First-principles data

We ran r²SCAN+rVV10 on r²SCAN geometries on the recoil ejection of H from the surface of Si(111) surface capped with one H per outermost atom and then modified by adding HF at an areal density of 5.2 nm⁻² (H knocked outward at 0° to the surface normal, starting 1.44 Å below the highest atom, 1 H-Si bond to the substrate, 1.15 nm² supercell at 0 K) (remark: the same calculation in r2SCAN missed its lab check on differences between elements' cohesive energies) and found that its energy to remove a neutral H atom to infinity without relaxation is 3.72 eV.